DFT results

Calculations on few-layer WSe$_{2}$ (N = 5, stacking order AbA BcB AbA BcB AbA) (sites labeled bottom to top, uppercase for anions and lowercase for cations) with r2SCAN+rVV10 yield a fixed lattice constant (a = a$_{monolayer}$) of 3.303 Å, an electrostatic potential difference (vacuum above minus vacuum below) of 0.0 mV and an out-of-plane 2D polarisation (positive upwards) of 0.000 pC/m.
With DFT (r2SCAN), we obtain for nickel monosilicide (Pnma) (MnP-type, b < a < c, uniaxial compression along [010], all other stress components relaxed) (remark: not checked against measurements; not well converged with the k-mesh, so an early peak may not be real) an ideal compressive strength (first maximum of the true stress) of 3.12 GPa, an engineering compression strain ε$_{peak}$ corresponding to the peak stress of 4 % and an ideal strength normalized by Young's modulus of 0.033.
Calculations on the gas-phase ligand exchange MoBr4 + BH3 → MoHBr3 + BH2Br with collision-limit rate theory on ωB97M-V//ωB97X-D3(BJ) (remark: not checked against measurements; no saddle was found, and the real rate may be far lower) yield a log10 per-collision reaction probability (upper bound, 100 °C, high-pressure limit) of -1.6, a log10 per-collision reaction probability (upper bound, 200 °C, high-pressure limit) of -0.9, a log10 per-collision reaction probability (upper bound, 300 °C, high-pressure limit) of -0.5 and a log10 per-collision reaction probability (upper bound, 400 °C, high-pressure limit) of -0.3.
With DFT (r2SCAN), we obtain for interstitial H in amorphous Ga-Zn-O with an Ga/Zn atomic ratio of 1/1 (q = -1, hydroxyl with O–Ga = 1.97 Å and O–Zn = 2.04 Å, next O at 1.91 Å from H) (remark: a learned potential made the glass; this method's wavenumbers just missed their lab check) a harmonic O-H stretching frequency of 3542 cm⁻¹, an O-H bond length of 0.974 Å and a QTAIM charge of H of 0.59 e.